Calculated properties

[PBEsol+SOC] tetragonal WFe2Ni in P4/mmm: density of states within about 0.2 eV of the Fermi level = 0.872 states/eV per atom, largest spin moment on one atom = 0.999 μB, largest orbital moment on one atom, in size = 0.036 μB
[r2SCAN] trigonal KTlBiH in P3m1: elastic constant C44 = 10.32 GPa, Poisson's ratio (Hill average) = 0.254, longitudinal speed of sound in a polycrystal = 2.271 km/s, transverse speed of sound in a polycrystal = 1.304 km/s, elastic Debye temperature = 138.7 K
[r2SCAN+rVV10] Hf2Zr2SSe7 in P3m1, +1.5% biaxial strain in the (0001) plane: strain normal to the (0001) plane = -0.732 %
[LDA] monoclinic Rb2SrZn2S4 in C2/m (remark: doubtful: it includes the strain energy of another functional's geometry): formation energy = -1.35 eV per atom
[SevenNet-l3i5 (machine-learned potential)] Zr5Se4 in I4/m: bulk modulus = 69 GPa
[PBEsol] cubic MoCr4Ga in F-43m: formation energy = 0.02 eV per atom
[GW (G₀W₀@HSE06)] Mg3Ga2P4 in C2/c, at 6 GPa: calculated band gap = 1.40 eV
[PET-OMat-S (machine-learned potential)] rhombohedral Sr2La2CuW2O12 in R-3m (remark: without LO-TO splitting): highest zone-center phonon = 817 cm⁻¹
[HSE06] SrPbH2O2ClBr in P3m1, +1.6% uniaxial strain along [11-20], other dimensions held: calculated smallest direct gap = 4.779 eV, hole mass (harmonic mean over directions) = 1.754 m_e, energy relative to the unstrained cell = 0.747 meV/atom, uniaxial stress, positive in tension = 0.965 GPa
[SOGGA] orthorhombic perovskite ScVO3: largest spin moment on one atom = 1.770 μB
[vdW-DF3-opt2] Ge2TiSiO8 in Pmmm: electron effective mass = 0.76 electron masses
[MACE-MPA-0 (machine-learned potential)] tetragonal NbMnNi2 in I4/mmm, fixed MoMnNi2 cell: shear modulus (Hill average) = 92.75 GPa, Young's modulus (Hill average) = 242.3 GPa, elastic constant C11 = 253.6 GPa, elastic constant C12 = 171.6 GPa, elastic constant C13 = 170.3 GPa, elastic constant C33 = 371.7 GPa
[PBEsol] SrHfFe4Ge4 in C2/m: volume = 15.8 Å³ per atom
[PET-OMat-S (machine-learned potential)] rhombohedral ZrTiV3Ir in R3m: formation energy = -0.40 eV per atom
[AM05] tetragonal Cs2TlCl5 in I4mm: onset of strong absorption (10 per μm) = 2.962 eV, reflectance at 589 nm = 9.579 %, refractive index at 589 nm = 1.897, extinction coefficient at 589 nm = 0.000, refractive index at 193 nm = 2.070, extinction coefficient at 193 nm = 0.187
[LDA] orthorhombic Sc4AsTeSeS in Imma, Imma configuration, 50% heteroatomic pairs: volume = 19.5 Å³ per atom